[MACE-MPA-0 (machine-learned potential)] V8SiGe3 (P422): elastic stiffness coefficient c44 = 76.70 GPa, Poisson's ratio from the Hill-averaged bulk and shear moduli = 0.325, longitudinal wave velocity of the polycrystalline aggregate = 5.796 km/s, transverse elastic wave velocity in the polycrystal = 2.955 km/s, ΘD (elastic) = 411.9 K
[MACE-MPA-0 (machine-learned potential)] RuNi₂Si₃ (P4/mmm): elastic stiffness coefficient c44 = 52.75 GPa, Poisson's ratio from the Hill-averaged bulk and shear moduli = 0.385, longitudinal wave velocity of the polycrystalline aggregate = 6.336 km/s, transverse elastic wave velocity in the polycrystal = 2.736 km/s, ΘD (elastic) = 406.4 K
[Stillinger-Weber (force field)] Zn5SSe4 (I-4): elastic stiffness coefficient c44 = 34.85 GPa, Poisson's ratio from the Hill-averaged bulk and shear moduli = 0.316, longitudinal wave velocity of the polycrystalline aggregate = 4.730 km/s, transverse elastic wave velocity in the polycrystal = 2.453 km/s, ΘD (elastic) = 290.8 K
[PET-OMAD-S (machine-learned potential)] B₇NP₆ (I-4m2): elastic stiffness coefficient c44 = 103.3 GPa, Poisson's ratio from the Hill-averaged bulk and shear moduli = 0.224, theoretical Vickers hardness (Hv, empirical model) = 18.00 GPa, longitudinal wave velocity of the polycrystalline aggregate = 10.48 km/s, transverse elastic wave velocity in the polycrystal = 6.248 km/s, ΘD (elastic) = 934.5 K
[SevenNet-0 (machine-learned potential)] LaY₄Cu (P4/mmm): elastic stiffness coefficient c44 = 6.41 GPa, Poisson's ratio from the Hill-averaged bulk and shear moduli = 0.405, longitudinal wave velocity of the polycrystalline aggregate = 3.213 km/s, transverse elastic wave velocity in the polycrystal = 1.285 km/s, ΘD (elastic) = 139.9 K
[PET-OMAD-S (machine-learned potential)] Al5P3Sb2 (I-4m2): elastic stiffness coefficient c44 = 44.72 GPa, Poisson's ratio from the Hill-averaged bulk and shear moduli = 0.292, theoretical Vickers hardness (Hv, empirical model) = 5.001 GPa, longitudinal wave velocity of the polycrystalline aggregate = 5.829 km/s, transverse elastic wave velocity in the polycrystal = 3.159 km/s, ΘD (elastic) = 365.9 K
[MACE-MPA-0 (machine-learned potential)] YAgAu₂ (I4/mmm): elastic stiffness coefficient c44 = 31.68 GPa, Poisson's ratio from the Hill-averaged bulk and shear moduli = 0.431
[MACE-MPA-0 (machine-learned potential)] RbK2Cu3As2 (R-3m): elastic stiffness coefficient c44 = 14.74 GPa, Poisson's ratio from the Hill-averaged bulk and shear moduli = 0.284, longitudinal wave velocity of the polycrystalline aggregate = 3.036 km/s, transverse elastic wave velocity in the polycrystal = 1.668 km/s, ΘD (elastic) = 186.9 K
[SevenNet-l3i5 (machine-learned potential)] NaK₂OCl (P4/mbm): elastic stiffness coefficient c44 = 13.34 GPa, Poisson's ratio from the Hill-averaged bulk and shear moduli = 0.229, longitudinal wave velocity of the polycrystalline aggregate = 4.505 km/s, transverse elastic wave velocity in the polycrystal = 2.670 km/s, ΘD (elastic) = 300.7 K
[PBEsol] La₆TeS₁₂ (R-3): elastic stiffness coefficient c44 = 12.32 GPa, Poisson's ratio from the Hill-averaged bulk and shear moduli = 0.390, longitudinal wave velocity of the polycrystalline aggregate = 4.199 km/s, transverse elastic wave velocity in the polycrystal = 1.786 km/s, ΘD (elastic) = 202.3 K
[SevenNet-l3i5 (machine-learned potential)] Pt₂NiSi₆ (P-3m1): elastic stiffness coefficient c44 = 10.11 GPa, Poisson's ratio from the Hill-averaged bulk and shear moduli = 0.448, longitudinal wave velocity of the polycrystalline aggregate = 4.604 km/s, transverse elastic wave velocity in the polycrystal = 1.415 km/s, ΘD (elastic) = 193.7 K
[PET-MAD-S 1.6 (machine-learned potential)] AgCu₆Si (P-6m2): elastic stiffness coefficient c44 = 41.65 GPa, Poisson's ratio from the Hill-averaged bulk and shear moduli = 0.340, longitudinal wave velocity of the polycrystalline aggregate = 4.766 km/s, transverse elastic wave velocity in the polycrystal = 2.349 km/s, ΘD (elastic) = 339.9 K
[PET-OMat-S (machine-learned potential)] RuNi₂Cu (P-6m2): elastic stiffness coefficient c44 = 70.06 GPa, Poisson's ratio from the Hill-averaged bulk and shear moduli = 0.320, longitudinal wave velocity of the polycrystalline aggregate = 5.518 km/s, transverse elastic wave velocity in the polycrystal = 2.838 km/s, ΘD (elastic) = 413.8 K
[PET-MAD-S 1.6 (machine-learned potential)] Sr3BN3 (P4/mmm): elastic stiffness coefficient c44 = 10.51 GPa, Poisson's ratio from the Hill-averaged bulk and shear moduli = 0.324
[PET-MAD-S 1.6 (machine-learned potential)] Al₅P₂AsN₂ (I-4m2): elastic stiffness coefficient c44 = 78.74 GPa, Poisson's ratio from the Hill-averaged bulk and shear moduli = 0.273, theoretical Vickers hardness (Hv, empirical model) = 9.608 GPa, longitudinal wave velocity of the polycrystalline aggregate = 8.106 km/s, transverse elastic wave velocity in the polycrystal = 4.532 km/s, ΘD (elastic) = 595.2 K
[PET-OMAD-S (machine-learned potential)] MgRh₃B (P6₃/mmc): elastic stiffness coefficient c44 = 61.62 GPa, Poisson's ratio from the Hill-averaged bulk and shear moduli = 0.323, longitudinal wave velocity of the polycrystalline aggregate = 5.621 km/s, transverse elastic wave velocity in the polycrystal = 2.877 km/s, ΘD (elastic) = 408.4 K
[MACE-MPA-0 (machine-learned potential)] MgYSiGe2 (P3m1): elastic stiffness coefficient c44 = 13.96 GPa, Poisson's ratio from the Hill-averaged bulk and shear moduli = 0.394, longitudinal wave velocity of the polycrystalline aggregate = 3.962 km/s, transverse elastic wave velocity in the polycrystal = 1.659 km/s, ΘD (elastic) = 199.5 K
[PET-OMat-S (machine-learned potential)] CsTl₂InCl₆ (R3): elastic stiffness coefficient c44 = 5.41 GPa, Poisson's ratio from the Hill-averaged bulk and shear moduli = 0.377, longitudinal wave velocity of the polycrystalline aggregate = 2.202 km/s, transverse elastic wave velocity in the polycrystal = 0.978 km/s, ΘD (elastic) = 98.69 K
[PET-OMat-S (machine-learned potential)] SrInBi (P3m1): elastic stiffness coefficient c44 = 18.03 GPa, Poisson's ratio from the Hill-averaged bulk and shear moduli = 0.315, longitudinal wave velocity of the polycrystalline aggregate = 2.450 km/s, transverse elastic wave velocity in the polycrystal = 1.272 km/s, ΘD (elastic) = 128.4 K
[PET-OMat-S (machine-learned potential)] ZrNb3C3 (R3m) (remark: doubtful: the cell is unstable against strain in DFT): elastic stiffness coefficient c44 = 50.02 GPa, Poisson's ratio from the Hill-averaged bulk and shear moduli = 0.328, longitudinal wave velocity of the polycrystalline aggregate = 6.595 km/s, transverse elastic wave velocity in the polycrystal = 3.337 km/s, ΘD (elastic) = 471.1 K
[PET-OMAD-S (machine-learned potential)] Y₂AuIn (P4/mmm): elastic stiffness coefficient c44 = 42.27 GPa, Poisson's ratio from the Hill-averaged bulk and shear moduli = 0.322, longitudinal wave velocity of the polycrystalline aggregate = 3.576 km/s, transverse elastic wave velocity in the polycrystal = 1.834 km/s, ΘD (elastic) = 212.2 K
[PET-OMat-S+D3(BJ) (machine-learned potential)] In₃Ga₄As₇ (R3m): elastic stiffness coefficient c44 = 25.12 GPa, Poisson's ratio from the Hill-averaged bulk and shear moduli = 0.290, theoretical Vickers hardness (Hv, empirical model) = 4.397 GPa, longitudinal wave velocity of the polycrystalline aggregate = 4.280 km/s, transverse elastic wave velocity in the polycrystal = 2.330 km/s, ΘD (elastic) = 263.3 K
[PET-OMAD-S (machine-learned potential)] Sc₃AgAl₃Ge₂ (P-62m): elastic stiffness coefficient c44 = 58.12 GPa, Poisson's ratio from the Hill-averaged bulk and shear moduli = 0.299, longitudinal wave velocity of the polycrystalline aggregate = 5.524 km/s, transverse elastic wave velocity in the polycrystal = 2.960 km/s, ΘD (elastic) = 377.8 K
[PET-MAD-S 1.6 (machine-learned potential)] Cs₂K₂CdP₂ (R-3m): elastic stiffness coefficient c44 = 3.51 GPa, Poisson's ratio from the Hill-averaged bulk and shear moduli = 0.307, longitudinal wave velocity of the polycrystalline aggregate = 2.958 km/s, transverse elastic wave velocity in the polycrystal = 1.561 km/s, ΘD (elastic) = 150.7 K
[PET-OMat-S (machine-learned potential)] Li₂BaCaBi₂ (P-3m1): elastic stiffness coefficient c44 = 23.03 GPa, Poisson's ratio from the Hill-averaged bulk and shear moduli = 0.183, longitudinal wave velocity of the polycrystalline aggregate = 3.246 km/s, transverse elastic wave velocity in the polycrystal = 2.021 km/s, ΘD (elastic) = 213.7 K
[PET-OMat-S (machine-learned potential)] Y₂ZrAg₃ (P-3m1): elastic stiffness coefficient c44 = 15.34 GPa, Poisson's ratio from the Hill-averaged bulk and shear moduli = 0.377, longitudinal wave velocity of the polycrystalline aggregate = 3.682 km/s, transverse elastic wave velocity in the polycrystal = 1.635 km/s, ΘD (elastic) = 193.5 K
[PET-OMat-S (machine-learned potential)] Sc3MgIn2 (P4/mmm): elastic stiffness coefficient c44 = 60.85 GPa, Poisson's ratio from the Hill-averaged bulk and shear moduli = 0.304
[MACE-MPA-0 (machine-learned potential)] Sc₂TiGeC (P4/mmm): elastic stiffness coefficient c44 = 78.50 GPa, Poisson's ratio from the Hill-averaged bulk and shear moduli = 0.193, longitudinal wave velocity of the polycrystalline aggregate = 6.841 km/s, transverse elastic wave velocity in the polycrystal = 4.221 km/s, ΘD (elastic) = 543.8 K
[PET-OMAD-S (machine-learned potential)] WRh₂Al (P4/mmm): elastic stiffness coefficient c44 = 156.9 GPa, Poisson's ratio from the Hill-averaged bulk and shear moduli = 0.270, longitudinal wave velocity of the polycrystalline aggregate = 5.715 km/s, transverse elastic wave velocity in the polycrystal = 3.206 km/s, ΘD (elastic) = 443.1 K
[PET-MAD-S 1.6 (machine-learned potential)] HfV₅ (P-3m1): elastic stiffness coefficient c44 = 39.71 GPa, Poisson's ratio from the Hill-averaged bulk and shear moduli = 0.433, longitudinal wave velocity of the polycrystalline aggregate = 4.330 km/s, transverse elastic wave velocity in the polycrystal = 1.489 km/s, ΘD (elastic) = 204.9 K
[MACE-MPA-0 (machine-learned potential)] CsScSeTe (R3m): elastic stiffness coefficient c44 = 21.07 GPa, Poisson's ratio from the Hill-averaged bulk and shear moduli = 0.237, longitudinal wave velocity of the polycrystalline aggregate = 3.558 km/s, transverse elastic wave velocity in the polycrystal = 2.088 km/s, ΘD (elastic) = 214.4 K
[PET-MAD-S 1.6 (machine-learned potential)] In₄GaSb₅ (I-4): elastic stiffness coefficient c44 = 29.61 GPa, Poisson's ratio from the Hill-averaged bulk and shear moduli = 0.284, theoretical Vickers hardness (Hv, empirical model) = 3.347 GPa, longitudinal wave velocity of the polycrystalline aggregate = 3.617 km/s, transverse elastic wave velocity in the polycrystal = 1.988 km/s, ΘD (elastic) = 204.3 K